DFT results

compound	space group	case	method	formation energy [eV atom⁻¹]
Y₄CuS₃	R3̄m, rhombohedral	-	DFT (r2SCAN)	-1.7
Sn₂As₂Te₅	P3̄m1, trigonal	-	optB86b-vdW	-0.1
Ti₂TaAlC₂	P6₃/mmc, hexagonal	-	DFT (r2SCAN)	-0.8
InGeTe	R3̄m, rhombohedral	-	rev-vdW-DF2	-0.2
CuAu-ordered InGaSb₂	-	-	DFT (r2SCAN)	-0.2
Pd₃Tl₂P	Cmcm, orthorhombic	-	DFT (r2SCAN)	-0.3
SnVO₄	I4₁md, tetragonal	-	DFT (r2SCAN)	-2.2
Zn₂OSe	I4̄2d, tetragonal	-	r2SCANh	-1.2
La₁₆Pd₃₁HgB₃₂C₁₆	I4̄2m, tetragonal	-	DFT (r2SCAN)	-0.6
Mg₁₅PdS₁₆	I4/mmm, tetragonal	spin-restricted	r2SCANh	-1.6
Tc₂N	P6₃/mmc, hexagonal	-	DFT (r2SCAN)	-0.2
ZrNiSi₂	Pbam, orthorhombic	-	DFT (r2SCAN)	-0.7
NdMn₁₂	I4̄m2, tetragonal	-	DFT (r2SCAN)	0.0
ScGeTe4	Cmc21	-	rev-vdW-DF2	-0.5
CaRe2O8	P-3m1	-	DFT (r2SCAN)	-2.2
MgHgSe₂	I4̄2d, tetragonal	-	hybrid DFT (HSE06)	-0.9
TaNiTe5	Cmcm	-	r2SCAN+rVV10	-0.3
V₄Cr₅	I4/mmm, tetragonal	-	DFT (PBEsol)	-0.1
SiSe	Cmc2₁, orthorhombic	-	r2SCAN+D4	-0.3
LuGaO₃	P6₃cm, hexagonal	-	hybrid DFT (HSE06)	-2.8
Rb2Zn3F8	C2/m	-	r2SCAN+rVV10	-2.7
EuMn₂O₅	Pbam, orthorhombic	-	DFT (r2SCAN)	-2.5
Ga₂SiTe	P4̄m2, tetragonal	-	r2SCAN+rVV10	-0.2
Zr2CoNi	Fm-3m	-	DFT (r2SCAN)	-0.3